{"formula": "OH-terminated α-cristobalite SiO2(101) bearing 4.9 single Si–OH groups per square nanometer", "case": "adsorbed product of the step O-Hf(NEt2)3* + H2O → O-Hf(NEt2)2(OH)* + HNEt2 (earlier: Hf(NEt2)4 binds at O-H and loses NEt2 as HNEt2), surface concentration Γ = 0.61 nm⁻²", "xc": "r2SCAN on r2SCAN+rVV10 geometries", "remark": "the product may have lower forms", "shift of the vacuum level by the adsorbate (relative to the adsorbate-free surface) [eV]": -0.32}